DFT results

According to HSE06, Sn replacing Si near the interface of Si₄O₅N₂ on Si(001) (1.2 Å into the amorphous Si4O5N2 from interface 2, at a site bonded to 1 N + 3 O) (remark: one site in one model; this method missed its lab check) has an isotropic Sn-119 hyperfine coupling of the atom with the most spin (charge state -1) of -12790.1 MHz.